{"formula": "monoclinic CaO8P2Sn", "sg": "C2/m, no. 12", "xc": "r²SCAN", "volume [Å³ per atom]": 12.6}
{"formula": "CoGa", "sg": "P213", "xc": "GGA-PBEsol", "density [g/cm³]": 8.95, "energy above competing phases [meV/atom]": 87, "states at Fermi level [per eV per atom]": 0.91}
{"formula": "rhombohedral ordered Ge0.5Si0.5P", "sg": "R3m, no. 160", "xc": "r²SCAN", "volume [Å³ per atom]": 22.2}
{"formula": "monoclinic Li5NaNi6Sn6", "sg": "P21/m, no. 11", "xc": "r²SCAN", "volume [Å³ per atom]": 16.1}
{"formula": "monoclinic AlN4NaSi2", "sg": "Pc, no. 7", "xc": "r2SCAN+rVV10", "magnetic moment [μB per atom]": 0.00}
{"formula": "Mg2BiI", "sg": "I-42d", "xc": "HSE", "calculated band gap [eV]": 1.55}
{"formula": "monoclinic OsSSb", "sg": "P21/c, no. 14", "xc": "r2SCAN+rVV10", "volume [Å³ per atom]": 18.5}
{"formula": "tetragonal ordered Mg0.875Cd0.125O", "sg": "P4/mmm, no. 123", "xc": "the study of doping limits (r2SCAN, against HSE06's band edges)", "p-type doping limit above the valence-band top [eV]": -0.83, "n-type doping limit below the conduction-band bottom [eV]": 1.58}
{"formula": "TcZn3In8Sn4Sb16", "sg": "P-4m2", "xc": "r2SCAN+rVV10", "largest atomic moment [μB]": 0.43, "magnetisation [T]": 0.01, "size of the spin polarisation at Fermi level [%]": 47, "lead of parallel spins over the best other order [meV per magnetic atom]": 4}
{"formula": "monoclinic O12Ru3Sr2", "sg": "C2/c, no. 15", "xc": "r²SCAN", "volume [Å³ per atom]": 15.6}
{"formula": "trigonal MgO6PtTe", "sg": "P-31c, no. 163", "xc": "r²SCAN", "bulk modulus [GPa]": 134}
{"formula": "monoclinic GeN4Si2", "sg": "P21/m, no. 11", "xc": "r²SCAN", "density [g/cm³]": 3.98, "energy above competing phases [meV/atom]": 8, "cohesive energy [eV/atom]": 5.53}